Computed values

When cubic perovskite BaTiO3 is calculated with HSE06, the theoretical energy band gap is 3.03 eV. Experimentally, BaTiO3 (Pm-3m) has a band gap of 3.41 eV (thermal gap from high-temperature equilibrium conductivity (above 600 C), conductivity minimum vs PO2).
When Zn4SbB3O10 in Cm (on the lattice of Cd4SbB3O10) is calculated with HSE06@PBE, the theoretical energy band gap is 3.16 eV.